Simulation summary

Ga3SeS2 in C2/m, +1.6% biaxial strain in the (010) plane by PBE+D3(BJ) => average electron effective mass 0.17 m_e
TaNb3N4 in Pmm2, -1.5% biaxial strain in the (001) plane by PET-MAD-S 1.6 (machine-learned potential) => energy difference ΔE with respect to the unstrained lattice 8.101 meV/atom, mean in-plane stress σ_∥ (positive = tensile) -8.282 GPa